Simulation summary

Formula & Method & Remark & log10 of the desorption rate constant in s⁻¹ at 200 °C & log10 of the desorption rate constant in s⁻¹ at 300 °C & log10 of the desorption rate constant in s⁻¹ at 400 °C \\
\hline
AlF adsorbate on Mo(110) & detailed balance with unit sticking on RPBE//rev-vdW-DF2 & the same calculation in rev-vdW-DF2 missed its lab check on binding energies & -8.2 & -4.1 & -1.3 \\